compound  symmetry  case  theory  remark  result
orthorhombic Ir1 Si1 Ti1  Pnma, No. 62  P = 15 GPa  DFT-r2SCAN  -  cell parameter a 6.113 Å; unit cell dimension b 3.780 Å; lattice parameter c 7.103 Å; ρ 10.85 g cm⁻³; average nearest-neighbor distance 2.433 Å; minimum distance from Si to its nearest neighbors 2.334 Å
Ta5WSi8  Amm2  -  DFT-r2SCAN  -  volume per atom 14.9 A^3/atom
tetragonal Ba1 Ir1 Pd1 Si2  I-4m2, No. 119  -  PET-OMat-S (machine-learned potential)  -  Hill shear modulus 30.00 GPa; VRH Young's modulus 77.00 GPa; C<sub>11</sub> 114.7 GPa; C<sub>12</sub> 29.26 GPa; C<sub>13</sub> 46.19 GPa; C<sub>33</sub> 68.91 GPa
tetragonal C1 Fe1 Mn2 Zn1  P4/mmm, No. 123  -  PBEsol+SOC  -  total magnetic moment per atom 1.16 μB per atom
triclinic C<sub>20</sub>H<sub>16</sub>Br<sub>2</sub>  P-1, No. 2  -  HSE06+D3  -  electron effective mass 1.57 m₀
tetragonal Ru1 Sn5 U1  P4/mmm, No. 123  -  GAM  doubtful  volume per atom 23.3 A^3/atom
orthorhombic F3 P1  Ama2, No. 40  P = 8 GPa  M06-HF  -  calculated smallest valence-to-conduction band gap at the same k-point 14.02 eV
tetragonal Cd1 Co1 Se2  P-4m2, No. 115  -  r2SCAN+rVV10  not the ground state; without LO-TO splitting  ω<sub>max</sub>(Γ) 204 1/cm